Calculated properties

When Ge2Si [Imm2] is calculated with GGA-PBEsol, the longest distance from Ge to its first shell of neighbours is 2.455 Å.
We ran HSE on AlFe2Zr2 [Immm, #71] (-1.5% strain applied along the [100] axis) and found that its density of states within about 0.2 eV of the Fermi level is 0.444 states/eV per atom, its energy relative to the unstrained cell is 1.817 meV/atom and its uniaxial stress, positive in tension is -2.494 GPa.
We ran MACE-MPA-0 (machine-learned potential) on NiCu5Pt2 [I4/mmm, #139] and found that its bulk modulus is 159 GPa.
We ran r²SCAN on Rb2PdH4 [P42/mnm] and found that its static permittivity is 5.
When MnTaTe4 [P2/m, #10] is calculated with vdW-DF-cx, the computed band gap is 0.0 eV.
When YAgZnAl2 [I4mm] is calculated with N12, the energy of formation is -0.4 eV per atom.
We ran GGA-PBEsol on Zn2ScSbO6 [R3, #146] and found that its mean electron mass is 0.32 electron masses.
We ran PET-OMat-S (machine-learned potential) on PtRh2Ru [I-4m2, #119] (remark: without LO-TO splitting) and found that its top optical phonon is 204 cm⁻¹.
We ran MS1 on SnCd4Se5 [I4/mmm, #139] (-1% strain applied along the [110] axis) and found that its density of states within about 0.2 eV of the Fermi level is 0.161 states/eV per atom.
We ran PET-OMat-S (machine-learned potential) on AlB2PAs2 [Imm2, #44] (+1% strain applied along the [010] axis) and found that its energy relative to the unstrained cell is 0.982 meV/atom and its uniaxial stress, positive in tension is 1.990 GPa.
When MgCdPb2P4 [I-4] is calculated with HISS, the computed band gap is 0.9 eV.
We ran GGA-PBEsol on AlCoMn2 [F-43m, #216] (+3% (110) biaxial strain) (remark: doubtful) and found that its volume is 12 Å³ per atom.
We ran vdW-DF-cx on SiTe2 [Ibam] (-1.5% biaxial strain in the (001) plane) and found that its energy relative to the unstrained cell is 1.852 meV/atom and its mean in-plane stress, positive in tension is -0.634 GPa.
When Be4MgSSe4 [I-4m2, #119] is calculated with r²SCAN (remark: doubtful), the mean electron mass is 0.39 electron masses.
We ran MACE-MPA-0 (machine-learned potential) on HgMgNi4Fe2N2 [I4/mmm, #139] and found that its shear modulus (Hill average) is 61.07 GPa, its Young's modulus (Hill average) is 160.2 GPa, its highest zone-centre vibration of the computed cell is 581.0 cm⁻¹, its energy of mixing from FeNi2HgN and FeNi2MgN in the P4/mmm structure is 1.494 meV/atom, its Poisson's ratio (Hill average) is 0.311 and its longitudinal speed of sound in a polycrystal is 5.097 km/s.
We ran LDA on RhScS [F-43m, #216] and found that its longitudinal speed of sound in a polycrystal is 5.651 km/s, its transverse speed of sound in a polycrystal is 2.473 km/s and its elastic Debye temperature is 327.6 K.
We ran GGA-PBEsol on Al2Rh6B [Fm-3m, #225] (remark: without LO-TO splitting) and found that its top optical phonon is 696 cm⁻¹.
When stannane [C2/c, #15] (external pressure of 8 GPa) is calculated with rVV10, the computed band gap is 2.8 eV.
When Al5CoY [P4/mmm, #123] (+2% strain applied along the [100] axis) is calculated with MACE-MPA-0 (machine-learned potential), the lowest optical phonon at the zone centre (negative if imaginary) is 139.5 cm⁻¹.
When Al3BaSi [I4mm, #107] is calculated with GGA-PBEsol, the elastic Debye temperature is 361.0 K.
When PbCdAgNaO4 [I-4, #82] is calculated with r²SCAN (remark: without LO-TO splitting), the top optical phonon is 543 cm⁻¹.
We ran BEEF-vdW on KAcSeTe [R3m] and found that its lowest optical phonon at the zone centre (negative if imaginary) is 76.70 cm⁻¹.
When ZrCs2Br5I [I4mm, #107] (+0.8% (100) biaxial strain) is calculated with HLE17, the computed band gap is 2.5 eV.
We ran PET-MAD-S 1.6 (machine-learned potential) on Al2Ga2InP5 [I-4m2, #119] and found that its energy of formation is -0.6 eV per atom.
When Cu2NaKSe2 [P-3m1, #164] ((0001) biaxial strain, ε∥ = -3%, ε⊥ = 0) is calculated with PET-OMAD-S+D3(BJ) (machine-learned potential), the lowest optical phonon at the zone centre (negative if imaginary) is 65.66 cm⁻¹.
When LaIr2B2 [Fddd] is calculated with GGA-PBEsol, the volume is 15 Å³ per atom.
When Mo2ZrSiC4 [P3m1, #156] ((10-10) biaxial strain, ε∥ = +1%, ε⊥ = 0) is calculated with GGA-PBEsol (remark: without LO-TO splitting), the top optical phonon is 731 cm⁻¹.
When PtTa2 [P4/nmm, #129] is calculated with r2SCAN+SOC, the computed band gap is 0.0 eV.
We ran PET-MAD-S 1.6+D3(BJ) (machine-learned potential) on Ga3AgAs2Se2 [P-4m2, #115] (+2.4% (110) biaxial strain) (remark: without LO-TO splitting) and found that its top optical phonon is 271 cm⁻¹.
We ran GGA-PBEsol on Ca3AsBrCl2 [P4/mmm, #123] and found that its static permittivity is 12.
We ran HSE on CsRbOsO2F4 [Cm] and found that its computed band gap is 3.2 eV.
We ran GGA-PBEsol on SnNbHf2 [P4/mmm, #123] and found that its elastic constant C13 is 92.64 GPa, its elastic constant C33 is 190.7 GPa, its elastic constant C44 is 76.52 GPa, its Poisson's ratio (Hill average) is 0.313, its longitudinal speed of sound in a polycrystal is 4.143 km/s and its transverse speed of sound in a polycrystal is 2.163 km/s.